First-principles data

PBEsol ΔSCF on r2SCAN geometries run on α-quartz silica, Au_Si defect, charge -1, atom: Au with 4 O at 1.94 to 1.96 Å, part of the defect (remark: such values missed their lab check, which had only other elements; the frozen core may make Au's shifts too large; less sure, as charge may have moved towards the hole) finished: core-level Au 4f binding-energy shift (relative to Au on Si's site at charge -3) = 5.18 eV
PBEsol ΔSCF on r2SCAN geometries run on monoclinic hafnium oxide, Au_i defect, charge +3, atom: Au with 4 O at 1.98 to 1.99 Å and 2 Hf at 2.64 Å, part of the defect (remark: such values missed their lab check, which had only other elements; the frozen core may make Au's shifts too large; less sure, as charge may have moved towards the hole) finished: core-level Au 4f binding-energy shift (relative to Au on Hf's site at charge -3) = 4.33 eV
PBEsol ΔSCF on r2SCAN geometries run on diamond cubic Si in Fd-3m, Au on Si's site next to In on Si's site, charge -2, atom: Au with 3 Si at 2.35 Å and 1 In at 2.71 Å, part of the defect (remark: such values missed their lab check, which had only other elements; the reference defect: the ground state's spin is unsure; one k-point can split like atoms by about 0.3 eV; the frozen core may make Au's shifts too large; less sure, as charge may have moved towards the hole) finished: core-level Au 4f binding-energy shift (relative to Au on Si's site at charge -1) = -0.55 eV